When Cs2Mo2O7 (phase not stated) is measured, the formation enthalpy is -550.3 kcal/mol, or -2.169 eV/atom (298.15 K, solution calorimetry). Cs2Mo2O7 [Cmce] was studied in r2SCAN, where its E_form equals -2.22 eV per atom. Within r2SCAN, monoclinic ZnLuF5 [Cm] is found to have a magnetization M of 0.00 μ_B/atom. Within r²SCAN+U, tetragonal CrBeK2F6 [I4/mmm] is found to have a volume per atom of 12.4 Å3/atom. As measured, GaAs (zincblende, F-43m) has a density of 5.32 g/cm³ (300 K). hexagonal gallium monoarsenide [P6_222] was studied in r²SCAN+D4, where its volumetric mass density equals 5.88 g/cm^3 and its signed distance to the hull of all other phases (positive above) equals 211 meV per atom. shandite-type Pb2Rh3S2 was studied in PBEsol with the coupling to phonons, where its Sommerfeld coefficient equals 11.61 mJ/(mol K²). Within HSE06+D3, cubic perovskite potassium magnesium hydride is found to have a computed VBM–CBM gap of 3.81 eV. K2Pb2Si2O7 [P-3m1] was studied in r2SCAN, where its static εr equals 8.5. BaZnSbF [P4/nmm] was studied in r²SCAN+rVV10, where its volumetric mass density equals 6.02 g/cm^3, its signed distance to the hull of all other phases (positive above) equals -27 meV per atom and its atomization energy per atom equals 3.93 eV per atom. rhombohedral Bi2K4Rb [R-3m] was studied in r²SCAN+rVV10, where its E_form equals -0.49 eV per atom. Within rev-vdW-DF2, rhombohedral BiGeI [R-3m] is found to have an E_form of -0.06 eV per atom. Within HSE06, Ac2MgO4 [I4/mmm] is found to have a volume per atom of 14.5 Å3/atom. Ba2LuSbO6 [Fm-3m] was studied in HSE06, where its computed Eg^dir equals 5.50 eV, its computed fundamental gap including spin–orbit effects equals 5.50 eV, its volumetric mass density equals 7.59 g/cm^3 and its signed distance to the hull of all other phases (positive above) equals -102 meV per atom. Within r2SCAN, SrMgAsF [P4/nmm] is found to have a magnetization M of 0.00 μ_B/atom. cubic rubidium calcium tribromide [Pm-3m] was studied in r²SCAN+rVV10 (remark: without LO-TO splitting), where its top zone-centre optical mode equals 227 cm-1. hexagonal CuLi8N3 [P6/mmm] was studied in r²SCAN+rVV10, where its electron band mass equals 0.29 m_e. monoclinic sodium aluminum tetrafluoride [P2_1/c] was studied in r2SCAN, where its optical permittivity ε_opt equals 1.86, its lowest optic-mode frequency ω_opt,min equals 60 cm-1, its wavenumber of the highest vibrational mode at the Brillouin zone center with TO–LO splitting equals 824 cm-1 and its dielectric factor 1/ε∞ − 1/ε0 in the Fröhlich coupling equals 0.383.